First-principles data

rhombohedral ScZrNb3C3N2 in #160 was studied in r2SCAN, where its net magnetic moment equals 0.0 μB per atom.
hexagonal potassium metal in #194 was studied in r2SCAN, where its net magnetic moment equals 0.0 μB per atom.
Within r2SCAN, Ruddlesden-Popper Ba2RuO4 (remark: the magnetic order is undecided) is found to have a net magnetic moment of 0.3 μB per atom.
tetragonal MgPd5Te2 in #139 was studied in PBEsol, where its net magnetic moment equals 0.0 μB per atom.
tetragonal Ba2Ca2Zn3As3F5 in #129 was studied in r2SCAN, where its net magnetic moment equals 0.0 μB per atom.
Within r2SCAN, orthorhombic Fe5Co4Al in #38 is found to have a net magnetic moment of 2.0 μB per atom.
Within r2SCAN+rVV10, tetragonal AgAl3As2Te2 in #115 is found to have a net magnetic moment of 0.0 μB per atom.
trigonal Ta9IrSb2 in #147 was studied in r2SCAN+rVV10, where its net magnetic moment equals 0.0 μB per atom.